Q: What does GFN1-xTB (tight binding) give for ordered W0.875Mo0.125 (space group P-4m2)?
A: The volume is 17.8 Å³ per atom.

Q: What does DFT-PBE give for ordered Zn0.5Cd0.5S0.5Se0.375Te0.125 (space group Pm)?
A: The volume is 25.4 Å³ per atom.

Q: What does DFT (LDA) give for a sheet of InGaSe2 (space group P63mc) (1 layer)?
A: The energy of formation is -0.47 eV per atom.

Task: estimate the r²SCAN+rVV10 result for Ag6GaSn (space group P-6m2).
Answer: theoretical band gap 0.00 eV